Calculated properties

- a bilayer of MoSSe (Se-Mo-S from the bottom) on MoSSe (S-Mo-Se from the bottom) midway between AbA BcB and AbA CaC stacking, under a vertical pressure of 2 GPa, sites lettered from the bottom, anions in capitals: optB86b-vdW (remark: not checked against measurements; sensitive to the choice of valence shells) energy (enthalpy) relative to AbA BcB stacking 26.91 meV per unit cell, interlayer spacing between the facing atomic planes 3.116 Å